DFT results

La3AlCrS7 (space group P6_3); r2SCAN; mean net atomic charge of La from Bader analysis: 1.95 e; mean net atomic charge of Al from Bader analysis: 2.35 e; mean net atomic charge of Cr from Bader analysis: 1.19 e; mean net atomic charge of S from Bader analysis: -1.34 e
Cu2CoF9 (space group C2/m); r2SCAN+U; energy offset ΔE to the next same-spin valence band: 0.20 eV